| Formula | Case | Functional | Harmonic wavenumber [cm-1] | Harmonic wavenumber (64-site cell, one k-point) [cm-1] | Harmonic wavenumber (¹³C in place of ¹²C at the defect's C) [cm-1] |
|---|---|---|---|---|---|
| Si | $\mathrm{C_{Si}}$–$\mathrm{Au_{Si}}$, charge +1, Cs but nearly C3v symmetry, local vibrational mode: the 2nd highest of 2 | r2SCAN | 622 | 602 | 603 |